First-principles data

r2SCAN gives NiIr5Ga4 (space group P4/mmm) a volume of 13.6 A^3/atom.
r2SCAN predicts that Na6P4O10·4H2O (space group P-1) has a volume of 11.2 A^3/atom.
r2SCAN shifted to the HSE06 gap gives RbCdF3 (space group R-3c) an energy at which direct absorption first reaches 1 per micrometre of 6.87 eV, a theoretical optical absorption onset relative to Eg of 1.59 eV, an energy at which direct absorption first reaches 10 per micrometre of 7.26 eV, an absorption coefficient at 589 nm from direct transitions of 0.00 per μm and an ideal PCE at 0.5 μm absorber thickness (direct transitions only) of 0.0 %.
r2SCAN+rVV10 gives W3MoSe4S4 (space group P3m1) an electric field gradient Vzz at Mo of -8.46 ×10²¹ V/m², an EFG asymmetry parameter η at the Mo site of 0.00, a Mo quadrupolar coupling constant CQ (absolute value) of 4.50 MHz and a highest Mo NQR frequency of 1.35 MHz.
r2SCAN+rVV10 predicts that SrLa2AlN (space group P4/mmm) has a L* value of 76, a CIE a* of 2, a CIE 1976 b* coordinate of 4 and a colour coordinate C* (CIELAB) of 4.
r2SCAN+rVV10 gives KLiScBr5 (space group C2/c) an electron DOS mass mde of 4.2 m_e, a Nc at 300 K of 2.1e+20 cm⁻³, a ΔE to next CB of 0.06 eV, a hole effective mass of 3.0 m_e, a hole density-of-states effective mass of 3.8 m_e and a 300 K effective density of valence-band states NV of 1.9e+20 cm⁻³.
r2SCAN gives K3Ca2NbO6 (space group C2/m) an energy offset between the first and second valence bands of 0.00 eV.
r2SCAN predicts that MnFeAl2 (space group Cmmm) has an electric field gradient Vzz at Mn of 4.90 ×10²¹ V/m², an EFG asymmetry parameter η at the Mn site of 0.12, a Mn quadrupolar coupling constant CQ (absolute value) of 39.1 MHz, a highest Mn NQR frequency of 11.7 MHz, an electric field gradient Vzz at Fe of -3.19 ×10²¹ V/m² and an EFG asymmetry parameter η at the Fe site of 0.36.
r2SCAN+rVV10 shifted to the HSE06 gap predicts that C13H15N3O2 (space group P-1) has a refractive index at 589 nm in a direction 12° from the a axis of 1.56, a 589 nm refractive index along an indicatrix axis inclined at 38° to b of 1.85 and a principal refractive index at 589 nm (axis inclined 25° to c) of 2.12.
r2SCAN+U predicts that MnPO4 (manganese(III) phosphate) (space group C2/c) has a 3d orbital population per Mn atom (occupied states) of 4.9, a normalized first moment of the occupied Mn 3d projected density of states about the VBM of -3.66 eV, a 3p orbital population per P atom (occupied states) of 1.0, a normalized first moment of the occupied P 3p projected density of states about the VBM of -5.75 eV, a 2p orbital population per O atom (occupied states) of 5.0 and a normalized first moment of the occupied O 2p projected density of states about the VBM of -3.53 eV.
r2SCAN gives LiTlCaF6 (space group P4_2nm) an energy offset between the first and second valence bands of 0.00 eV.
r2SCAN+U gives NaCa2MoF8 (space group Cmmm) a ΔHf of -3.54 eV/atom.
r2SCAN gives orthorhombic Cu4SnS4 an electric field gradient Vzz at Sn of -1.71 ×10²¹ V/m² and an EFG asymmetry parameter η at the Sn site of 0.23.
r2SCAN predicts that Sr2Rh2ZnGa (space group Ibam) has a free-carrier plasma energy without interband screening of 3.62 eV, a minimum unscreened plasma energy over polarizations of 1.96 eV, a lowest-energy plasmon of 5.64 eV, a −ε1/ε2 at 633 nm of 0.42, an opaque-surface solar absorptance α_sol of 38 % and a luminous transmittance of a 10 nm thick film of 28 %.
r2SCAN predicts that NaHg (space group Cmcm) has a spectral position of the reflectivity minimum of 480 nm and a dip reflectance of 17 %.
HSE06 predicts that alpha-yttrium fluorosulfide has a theoretical Eg^dir of 2.28 eV and a theoretical electronic band gap Eg with SOC included of 2.24 eV.
r2SCAN predicts that ScAg3Zn8 (space group P3m1) has a Zn–Zn nearest-neighbor distance of 2.46 angstrom, a first-neighbor distance r(Ag–Zn) of 2.90 angstrom and a first-neighbor distance r(Sc–Zn) of 2.95 angstrom.
r2SCAN shifted to the HSE06 gap gives NdSmO2Cl2 (space group P4mm) (remark: 4f levels left out) an energy at which direct absorption first reaches 1 per micrometre of 6.72 eV, a theoretical optical absorption onset relative to Eg of 0.60 eV, an energy at which direct absorption first reaches 10 per micrometre of 6.96 eV, an absorption coefficient at 589 nm from direct transitions of 0.00 per μm and an ideal PCE at 0.5 μm absorber thickness (direct transitions only) of 0.0 %.
r2SCAN predicts that V5WCr4 (space group P4/mmm) has a bulk modulus B0 of 149 GPa.
r2SCAN predicts that Ca2Pd2Al (space group Immm) has a product of resistivity and electron mean free path along the least favourable axis of 34.2 ×10⁻¹⁶ Ω m².
r2SCAN predicts that Rh2VGe (space group Pmmn) has an electric field gradient Vzz at Rh of -2.60 ×10²¹ V/m², an EFG asymmetry parameter η at the Rh site of 0.56, an electric field gradient Vzz at V of -2.46 ×10²¹ V/m², an EFG asymmetry parameter η at the V site of 0.57, a V quadrupolar coupling constant CQ (absolute value) of 3.10 MHz and a highest V NQR frequency of 0.641 MHz.
r2SCAN gives Ni3Ga2Al (space group P-3m1) a Ni 3d partial density of states at the Fermi level per eV per Ni atom of 0.49, a Ga 4s partial density of states at the Fermi level per eV per Ga atom of 0.048, a Ga 4p partial density of states at the Fermi level per eV per Ga atom of 0.24 and an Al 3p partial density of states at the Fermi level per eV per Al atom of 0.22.
r2SCAN gives MoPd9Ag2 (space group P4/mmm) a product of resistivity and electron mean free path along the least favourable axis of 13.8 ×10⁻¹⁶ Ω m².
r2SCAN gives Ca2AsH (space group P4/nmm) an average net Bader charge per Ca atom of 1.41 e, an average net Bader charge per As atom of -2.04 e and an average net Bader charge per H atom of -0.77 e.